Simulation summary

## VMo$_2$C$_2$ (R$\bar{3}$m, #166)
SevenNet-l3i5 (machine-learned potential) results
remark: without LO-TO splitting
highest zone-center phonon frequency: 597 cm⁻¹

## Lu$_2$ScNbO$_7$ (Cm, #8)
MACE-MPA-0 (machine-learned potential) results
remark: without LO-TO splitting
highest zone-center phonon frequency: 849 cm⁻¹

## Sc$_4$AuCu$_2$Zn (R$\bar{3}$m, #166)
DFT-PBEsol results
remark: without LO-TO splitting
highest zone-center phonon frequency: 233 cm⁻¹

## CoPtAl$_6$ (P$\bar{6}$m2, #187)
EAM (force field) results
remark: without LO-TO splitting
highest zone-center phonon frequency: 264 cm⁻¹

## Y2Ni3AlGe4 (P-4m2)
MACE-MPA-0 (machine-learned potential) results
remark: without LO-TO splitting
highest zone-center phonon frequency: 312 cm⁻¹

## MgHfCo$_2$ (Fm$\bar{3}$m, #225)
DFT-PBEsol results
remark: without LO-TO splitting
highest zone-center phonon frequency: 330 cm⁻¹

## Cd$_2$ZnSb$_2$ (P3m1, #156)
DFT-PBEsol results
remark: without LO-TO splitting
highest zone-center phonon frequency: 148 cm⁻¹

## Ag$_2$Hg$_2$TiS$_4$ (I$\bar{4}$2m, #121)
DFT-PBEsol results
remark: without LO-TO splitting
highest zone-center phonon frequency: 374 cm⁻¹

## Mg4P2BrCl (I-4)
MACE-MPA-0 (machine-learned potential) results
remark: without LO-TO splitting
highest zone-center phonon frequency: 404 cm⁻¹

## HfSnGe$_2$O$_8$ (C2/m, #12)
MACE-MPA-0 (machine-learned potential) results
remark: without LO-TO splitting
highest zone-center phonon frequency: 760 cm⁻¹

## Hf3SSe5 (P31m)
MACE-MPA-0+D3(BJ) (machine-learned potential) results
remark: without LO-TO splitting
highest zone-center phonon frequency: 288 cm⁻¹

## LiAgSr$_2$Te$_2$F$_2$ (P$\bar{4}$m2, #115)
PET-MAD-S 1.6 (machine-learned potential) results
remark: without LO-TO splitting
highest zone-center phonon frequency: 322 cm⁻¹